Simulation summary

## Ba1 Fe2 H6 in P6/mmm, #191
r²SCAN results
bulk elastic modulus: 62 GPa